Calculated properties

Crystal, Space group, System, Method, Remark, Result
reaction SiH3N(CH3)2* → SiH2N(CH3)2* + H* on Si-terminated C54-TiSi2(111) precovered with 3.9 (Cp) per nm², -, lateral cell area: 1.82 nm², harmonic transition-state theory on optB88-vdW//rev-vdW-DF2, "the same calculation in rev-vdW-DF2 missed its lab check on clean surfaces' barriers; it may split as it lands; the layer has a lower arrangement that the search missed; getting through the layer probably has a higher barrier; may be too fast, as any rise to the separated fragments isn't counted", log10 of the forward rate constant in s⁻¹ (200 °C) 2.3; log10 of the forward rate constant in s⁻¹ (300 °C) 3.6; log10 of the forward rate constant in s⁻¹ (400 °C) 4.6
solid Zn(C18H24N3)2 (C18H24N3 has SMILES CC(C)(C)c1cccc([N-]c2cccc(C(C)(C)C)n2)n1), -, molecular P21 phase with a 4-formula-unit primitive cell, rev-vdW-DF2, -, density 1.212 g/cm³; lattice constant along the unique axis 20.314 Å
the aqueous cleavage of the B-O bond of B(OH)2-OSi(OH)3 (a cluster model of borosilicate glass) by HF, -, "no further explicit waters, etchant at 1 mol/L, associative path", ωB97M-V/C-PCM//B3LYP-D4, this method missed its lab check, "Gibbs energy barrier at 25 °C (largest rise from the reactants or any minimum reached first) 105.3 kJ/mol; log10 of the Eyring rate per bond in s⁻¹ (25 °C, 1 mol/L of etchant) -5.7"
amorphous In-Ga-O with In:Ga = 1:2, -, "O atom (bonded to 3 Ga; 2.88 Å from the defect) at an O vacancy holding one H (charge +1; as H on metal; the missing O was bonded to 3 Ga; nearest metals Ga at 1.6 Å, Ga at 2.8 Å, Ga at 2.9 Å, In at 3.1 Å and Ga at 3.5 Å)", DFT-r2SCAN, such values missed their lab check; a learned potential made the glass, quadrupole coupling C_Q of ¹⁷O 5.20 MHz; field-gradient asymmetry η 0.75
"hydroxylated α-Al2O3(0001), with 15.3 bridging OH per nm²", -, "reaction O-H* + BEt3 → O-BEt2* + C2H6 (first ligand exchange), lateral cell size 1.37 nm²", HSE06-D3(BJ)//r²SCAN+rVV10, r2SCAN+rVV10 missed its lab check on barriers; a higher saddle may lie on the way; other bonds change too, "activation barrier (from the adsorbed state) 1.63 eV; transition-state energy (relative to the separated reactants) 0.79 eV; reverse barrier (from the adsorbed products) 2.40 eV; overall barrier (largest rise from any state to a later one, desorption included) 1.63 eV"
a 5-atom Mg cluster on bare monoclinic HfO2(-111), -, "lowest form found, unreacted with the surface", DFT-PBEsol, the same calculation in r2SCAN+rVV10 missed its lab check; rests on an intact structure that is metastable against reacting with the surface; a cluster changed between flat and heaped in this method, binding energy per atom against isolated adatoms (positive if bound) 0.34 eV; energy to detach one atom as an isolated adatom 0.62 eV
"silicon (100)-(2×1) surface, dimer dangling bonds each saturated by one H", -, "reaction Si-H* + Sb(NMe2)3 → Si-Sb(NMe2)2* + HNMe2 (ligand exchange on a hydrogen-ended surface), lateral cell area of 1.18 nm²", HSE06-D3(BJ)//r²SCAN+rVV10, not checked against measurements; includes a rearrangement after desorption, desorption energy of the gaseous product -0.21 eV
aqueous-phase scission of the silicon–oxygen bond in Si(OSiH3)(OH)2-OSiH3 (a molecular model for SiO2) by the F⁻ ion, -, "1 extra explicit H2O, 1 M etchant, associative mechanism", B3LYP-D4/C-PCM, this method missed its lab check; with so few waters the barrier may be far off, Gibbs energy rise at 25 °C (between the two points that set ωB97M-V's barrier) 66.6 kJ/mol
a shorted capacitor of polar (Pca21) Hf0.5Zr0.5O2 (001) between RuAl(110) electrodes, -, "8 cation planes thick, ordered alloy, CsCl-type RuAl strained to fit the film, abrupt single-domain model, polarization counted from cubic fluorite, with 1/2 F added for each outermost cation at its top interface, polarized toward the top interface", LDA on r²SCAN+rVV10 geometries, not checked against measurements, out-of-plane electric field in the film (negative if it opposes the polarization) 2.6 MV/cm
reaction Hf(HN(CH3)2)CpN* → HfCpN* + HN(CH3)2* on Hf/N-terminated HfN(100), -, -, harmonic transition-state theory on optB88-vdW//rev-vdW-DF2, the same calculation in rev-vdW-DF2 missed its lab check on barriers, "log10 of the forward rate constant in s⁻¹ (200 °C) 8.7; log10 of the forward rate constant in s⁻¹ (300 °C) 9.4; log10 of the forward rate constant in s⁻¹ (400 °C) 9.9; log10 of the backward rate constant in s⁻¹ (300 °C, per site at unit coverages) 5.8"
C-type Sc2O3, -, "defect pair of a zirconium dopant on a scandium site and a zirconium dopant on a scandium site (ZrSc–ZrSc), most favourable atomic arrangement for each defect charge", DFT-r2SCAN, the supercell may bias an open shell's anisotropy; not checked against measurements, "slope of the formation energy with tensile biaxial strain in the (001) plane (charge -1, Fermi level at the valence band top, minimum over orientations) -113 meV/%; slope of the formation energy with tensile biaxial strain in the (001) plane (charge -1, Fermi level at the valence band top, maximum over orientations) -105 meV/%; slope of the formation energy with tensile strain under uniaxial stress along [110] (charge -1, Fermi level at the valence band top, minimum over orientations) -67 meV/%; slope of the formation energy with tensile strain under uniaxial stress along [110] (charge -1, Fermi level at the valence band top, maximum over orientations) -19 meV/%"
amorphous Ga-Zn oxide (Ga:Zn = 5:1), -, "Ga atom (neighbours O at 1.79, 1.83 and 1.83 Å; H at 1.59 Å; nearest metal Ga at 3.08 Å; 1.59 Å from the defect) at an O vacancy with two H 2.7 and 4.2 Å away (charge +2; as one H on metal and a hydroxyl; the missing O was bonded to 3 Ga; the metals nearest to the vacant site are Ga at 2.0 Å, Ga at 2.1 Å, Ga at 2.4 Å, Ga at 2.8 Å and Ga at 3.4 Å)", DFT-r2SCAN, such values missed their lab check; a learned potential made the glass, quadrupole coupling C_Q of ⁷¹Ga 13.5 MHz; field-gradient asymmetry η 0.49
clean Rh(111) surface, -, "W atom (bonded to 5 Cl, and to 3 Rh of the surface) of intact adsorbed WCl5, surface coverage 1.01 nm⁻²", PBEsol ΔSCF on r²SCAN+rVV10 geometries, "its lab check passed, but had no case like this; includes a rearrangement of the slab; may be in another magnetic state; its calibration, in a metal, may not carry over; at best metastable, as a reacted form is lower; less sure for a transition metal in a compound", "core-level W 4f7/2 binding energy (from the Fermi level, calibrated to one measured line) 32.23 eV"
single Al adatom on 3%-biaxially-tensile-strained monolayer WS2, -, -, r²SCAN+rVV10, this method missed its lab check on barriers; the program warned about an electronic state; may depend on the cell and k-mesh, hopping diffusion barrier in the easiest direction 0.280 eV
MoP, P-6m2, "free-standing (0001) nanofilm (thickness 1.11 nm), 7-atomic-layer slab, Mo termination on both surfaces, ordered Cl overlayer adsorbed on the upper one at a coverage of 5.5 atoms/nm²", RPBE on rescaled r²SCAN geometries, not checked against measurements; the adsorbed atoms are so close that they probably repel and overlap, "adsorption energy per Cl atom (against ½ Cl2, negative if bound, without zero-point energy) -2.73 eV"
a-InGaZnO (In:Ga:Zn = 1:2:1), -, "O atom (bonded to 1 In, 1 Ga and 1 Zn; 3.59 Å from the defect) at an O vacancy (charge +2; the missing O was bonded to 1 In, 1 Ga and 1 Zn; nearest metals In at 2.1 Å, Zn at 2.3 Å, Ga at 2.6 Å, Ga at 3.7 Å and Ga at 3.9 Å)", DFT-r2SCAN, "not checked against measurements; a learned potential made the glass; without the cell's charged background, about 0.2 eV higher per unit of positive charge; with the core hole its sign may differ", initial-state O 1s binding-energy shift (relative to its element's mean in the defect-free film) -0.20 eV; initial-state O 1s binding-energy shift (relative to the same atom without the defect) 0.12 eV
2H-AlN, -, "defect pair of a calcium dopant on an aluminum site and a zirconium dopant on an aluminum site (CaAl–ZrAl), charge +1, spin 1/2, about C1 symmetry, nucleus: N with 3 Al at 1.90 to 1.94 Å and 1 Ca at 2.19 Å, with the most spin", PBEsol on HSE06 geometries, -, isotropic ¹⁴N hyperfine coupling a 16.0 MHz; axial ¹⁴N hyperfine coupling b (A∥ = a + 2b) 25.5 MHz; quadrupole coupling eQVzz/h of ¹⁴N 3.16 MHz; net spin on the atom (in its Voronoi cell) 0.539 electrons
bare GaP(110) surface, -, "etch step CH2F2(g) → CH2F (on 1 P) + F (on 1 Ga) (CH2F2 breaking its C-F bond), A = 1.25 nm² per surface cell", ωB97M-V//r²SCAN+rVV10, not checked against measurements, activation barrier (from the adsorbed state) 1.11 eV; transition-state energy (relative to the separated reactants) 0.69 eV; reverse barrier 1.96 eV; overall barrier (largest rise from any state to a later one) 1.11 eV
amorphous Ga-Zn oxide (Ga:Zn = 2:1), -, "Ga atom (with a share of the trapped electrons; neighbours O at 1.88, 1.93 and 1.95 Å; nearest metal Zn at 2.42 Å; 2.78 Å from the defect) at interstitial H (charge -1; as a hydroxyl; nearest metals Ga at 2.4 Å, Ga at 2.6 Å, Ga at 2.8 Å, Ga at 2.9 Å and Ga at 3.1 Å)", HSE06 ΔSCF on r²SCAN geometries, "not checked against measurements; a learned potential made the glass; metals trap two of the electrons; without the cell's charged background, about 0.2 eV higher per unit of positive charge", core-level Ga 2p binding-energy shift (relative to its element's mean in the defect-free film) -1.13 eV
H interstitial defect near the SiO2–GaN(1-100) interface, -, "d = 3.5 Å from interface 2 into a-SiO2, bonding: 1 O (q = +1), 1 Si (q = -1)", HISS, one site in one model; one charge is only metastable; its depth differs with its charge; the same calculation in HSE06 missed its lab check, transition level above valence band of GaN (+1/0) 5.00 eV
intermediate complex in the ligand exchange W(CH3)3F3 + Al(CH3)3 → W(CH3)4F2 + Al(CH3)2F in the gas phase, -, "singlet spin state, old bonds retained alongside the new", ωB97X-D3(BJ), -, entropy at 298 K and 1 bar relative to the separated reactants -205.3 J/(mol K); total Hirshfeld charge on the first reactant's atoms 0.01 e
Mo interstitial in a-CaMgSi2O6, -, "charge state 0, averaged over the lowest-energy site in each cell", HSE06 on r²SCAN geometries, not checked against measurements; a learned potential made the glass, solution energy (against a free Mo atom) -1.74 eV
"Hf0.5Zr0.5O2:(Y,P) in the polar Pca2₁ phase, on 3.12% and 3.12% of cation sites respectively", -, "zero stress, single Hf15Zr15YPO64 SQS, lowest-energy unconstrained switching path found, 32 f.u. reversed", r²SCAN+rVV10, -, volume per cation site (at the transition state) 33.68 Å³; calculated band gap (at the transition state) 4.32 eV
gaseous ScH(OiPr)2, -, name: hydridodiisopropoxoscandium, binary-encounter-Bethe (BEB) theory on G0W0 levels//ωB97X-D3(BJ), not checked against measurements, "electron-impact ionization rate coefficient (Maxwellian electrons, kT = 2 eV) 6.2e-16 m³/s; electron-impact ionization rate coefficient (Maxwellian electrons, kT = 3 eV) 5.1e-15 m³/s; electron-impact ionization rate coefficient (Maxwellian electrons, kT = 5 eV) 3.3e-14 m³/s; electron-impact ionization rate coefficient (Maxwellian electrons, kT = 10 eV) 1.7e-13 m³/s"
bare Al(111), -, "Cl atom (bonded to Si) of intact adsorbed SiHCl3, coverage 0.91 per nm²", RPBE ΔSCF on r²SCAN+rVV10 geometries, "not checked against measurements; partly dissociated, with a bond stretched by over 18%; at best metastable, as a reacted form is lower; a charge-transfer final state, so the main line may lie higher", "core-level Cl 2p3/2 binding-energy shift (relative to Cl bonded to Si in gaseous SiHCl3, after adding the adsorbate-free surface's work function) -3.35 eV"
H2O2-induced oxidation in water of the In–As linkage in an In(OH)2(H2O)–AsH2 cluster representing InAs, -, "non-concerted oxidation, 1 mol dm⁻³ etchant, no further explicit water molecules", r²SCAN-D4/SMD//B3LYP-D4, this method missed its lab check; includes the metal's uptake of water; the metal may hold too few waters, "Gibbs energy of the reactant complex relative to the separated reactants (25 °C) -7.0 kJ/mol; Gibbs energy of the first transition state relative to the separated reactants (As-O forms, O-O breaks and H transfer, 25 °C) 65.2 kJ/mol; Gibbs energy of the first intermediate relative to the separated reactants (with the bond whole and no new group other than water on the metal after the oxidant has split, 25 °C) -238.6 kJ/mol; Gibbs energy of the second intermediate relative to the separated reactants (with the bond whole and no new group other than water on the metal after the oxidant has split, 25 °C) -254.5 kJ/mol; Gibbs energy of the third transition state relative to the separated reactants (In-O forms, 25 °C) -239.0 kJ/mol; Gibbs energy of the third intermediate relative to the separated reactants (with the bond whole and a new group other than water on the metal after the oxidant has split, 25 °C) -253.0 kJ/mol"
the reaction Ta(CH3)3Cl2* → Ta(CH3)3Cl* + Cl* on Al-terminated Al3Ta(110) precovered with 7.2 Cl per nm², -, 1.4 nm² cell, rev-vdW-DF2, "this method missed its lab check on clean surfaces' barriers; the surface itself rearranges; the layer rearranges into a lower form than its reference; the layer has a lower arrangement that the search missed; the barrier may be far too high, as the path may not begin at the reactant's lowest pose; counts from the reactant's rearranged layer; may include a further rebuilding of the surface; only an estimate, as no saddle converged", activation barrier from the adsorbed reactant 1.76 eV
clean β-Ga2O3(010) surface, -, "band of the rock of CH3 bonded to N (the 3rd highest in wavenumber of 3 such; 2 modes per cell) at the reacting site after the step SiMe3(NMe2) → SiMe3* + NMe2*, A_cell = 1.4 nm²", DFT-PBEsol, such values missed their lab check in r2SCAN+rVV10; the product may have lower forms, harmonic wavenumber (intensity-weighted mean) 1102 cm-1
non-polar orthorhombic (Pbcn) HfO2 with S on 6.25% of the anion sites, -, "stress-free, Hf32O60S4 cell", r²SCAN+rVV10, -, effective coordination number of Hf 5.6; mean bond length of Hf 2.092 Å; effective coordination number of O 2.9; mean bond length of O 2.088 Å; effective coordination number of S 3.8; mean bond length of S 2.544 Å
C, Fd-3m, "defect pair of magnesium on a lattice site and oxygen on a lattice site (MgC–OC), charge 0, spin 1, about Cs symmetry, nucleus: O with 2 C at 1.42 Å and 1 Mg at 1.73 Å, part of the defect, 2.08 Å from the atom with the most spin", PBEsol on HSE06 geometries, the ground state is unsure, isotropic ¹⁷O hyperfine coupling a -92.2 MHz; axial ¹⁷O hyperfine coupling b (A∥ = a + 2b) -7.50 MHz; quadrupole coupling eQVzz/h of ¹⁷O -11.8 MHz; net spin on the atom (in its Voronoi cell) 0.104 electrons
reaction Ir(EtCp)(chd)* → Ir(EtCp)* + chd* on Ir(211) precovered with 7.7 CO per nm², -, "1.82 nm² cell, chd: 1,3-cyclohexadiene", harmonic transition-state theory on optB88-vdW//rev-vdW-DF2, "the same calculation in rev-vdW-DF2 missed its lab check on clean surfaces' barriers; an adsorbate's ring lies on the surface, and has nearly left its metal; the barrier may be far too high, as the path may not begin at the reactant's lowest pose; the saddle has no imaginary mode on a rigid slab; may be too fast, as any rise to the separated fragments isn't counted", log10 of the forward rate constant in s⁻¹ (200 °C) -1.3; log10 of the forward rate constant in s⁻¹ (300 °C) 1.5; log10 of the forward rate constant in s⁻¹ (400 °C) 3.4
"m-HfO2 (001) slab in vacuum (P21/c, 6 cation layers)", -, "p(2×1), clean surfaces, 2 Lu on Hf sites plus 1 O vacancy per 53 Å², dopants one cation layer below the surface", PBEsol on r²SCAN+rVV10 geometries, the same calculation in r2SCAN+rVV10 missed its lab check; includes a move of the O vacancy to the surface, segregation energy from the film's middle (negative if favorable) -0.473 eV per Lu